Computed values

PBEsol predicts that LiCaZn4Ga2Al2 [C222, No. 21] has a DOS within ~0.4 eV of EF of 0.359 states/eV per atom and a maximum zone-centre vibrational frequency of the computational cell of 290.1 cm⁻¹. LDA gives chromium tungsten antimonide (Cr3WSb8) [P422, No. 89] a DOS within ~0.4 eV of EF of 0.724 states/eV per atom, a spin polarisation near the Fermi level of 19.56 % and a highest spin moment of any atom of 2.870 Bohr magnetons. r2SCAN+rVV10 gives B2 PdAl [Pm-3m] a DOS within ~0.4 eV of EF of 0.292 states/eV per atom. r2SCAN+rVV10 gives calcium rhodium cobalt boride (Ca2Rh3Co2B4) [Fmmm, No. 69] a DOS within ~0.4 eV of EF of 0.327 states/eV per atom. SOGGA predicts that calcium iron nitride (Ca2FeN2) [C2/m, No. 12] (remark: not the ground state) has a DOS within ~0.4 eV of EF of 0.380 states/eV per atom, a spin polarisation near the Fermi level of -3.04 % and a highest spin moment of any atom of 1.541 Bohr magnetons. PBEsol predicts that intermetallic Ba3SrPd4Ag2 [C2, No. 5] has a DOS within ~0.4 eV of EF of 0.443 states/eV per atom, a shear modulus (VRH average) of 20.42 GPa, an E_Hill of 54.66 GPa, a maximum zone-centre vibrational frequency of the computational cell of 154.8 cm⁻¹, an alloy formation enthalpy from the Immm parent compounds Sr2Pd2Ag and Ba2Pd2Ag of 2.287 meV per atom and a polycrystalline Poisson's ratio ν (Hill average) of 0.339. rev-vdW-DF2 predicts that platinum cobalt germanide (PtCo3Ge2) [P4mm, No. 99] has a DOS within ~0.4 eV of EF of 1.045 states/eV per atom, a spin polarisation near the Fermi level of -57.19 % and a highest spin moment of any atom of 1.244 Bohr magnetons. WC gives hafnium vanadium carbide (HfV2C2) [Immm, No. 71] a DOS within ~0.4 eV of EF of 0.393 states/eV per atom. BEEF-vdW predicts that Ga5AlN4Sb2 [P3m1] (remark: doubtful) has a DOS within ~0.4 eV of EF of 0.225 states/eV per atom. r2SCAN+rVV10 gives HfZr2Ti3N6 [C2/m] a DOS within ~0.4 eV of EF of 0.382 states/eV per atom and an alloy formation enthalpy from the R-3m parent compounds HfTiN2 and ZrTiN2 of 0.024 meV per atom. r2SCAN+rVV10 predicts that Cr10MnCu [C2/m] (remark: doubtful) has a DOS within ~0.4 eV of EF of 0.446 states/eV per atom, a spin polarisation near the Fermi level of 19.76 % and a highest spin moment of any atom of 4.040 Bohr magnetons. HSE06 gives scandium indium gallium sulfide (Sc6In2GaS3) [C2/m, No. 12] a DOS within ~0.4 eV of EF of 0.378 states/eV per atom, a shear modulus (VRH average) of 50.10 GPa, an E_Hill of 125.5 GPa, a maximum zone-centre vibrational frequency of the computational cell of 369.5 cm⁻¹, an alloy formation enthalpy from the R-3m parent compounds Sc2InS and Sc2GaS of 17.12 meV per atom and a polycrystalline Poisson's ratio ν (Hill average) of 0.252. r²SCAN gives Mn7S3Te4 [Imm2] (on the lattice of Zn7S3Te4) a DOS within ~0.4 eV of EF of 0.241 states/eV per atom, a spin polarisation near the Fermi level of -50.98 % and a highest spin moment of any atom of 4.495 Bohr magnetons. r²SCAN predicts that HfTi4S3Se7 [P3m1, No. 156] has a DOS within ~0.4 eV of EF of 0.284 states/eV per atom. r2SCAN+rVV10 gives Mo3SnS7Te [P3m1, No. 156] (+1% [1-100] uniaxial strain) a DOS within ~0.4 eV of EF of 0.085 states/eV per atom. HISS gives Al6TeSe5 [C2/m] a DOS within ~0.4 eV of EF of 0.304 states/eV per atom and an alloy formation enthalpy from the Fm-3m parent compounds AlTe and AlSe of 4.759 meV per atom.